compound	symmetry	system	method	result
WTe2	-	freestanding sheet	MS2	E_vac − E_CBM 3.61 eV
orthorhombic CoAuIn2	Cmmm	-	DFT-PBE	average volume per atom 20.6 Å³/atom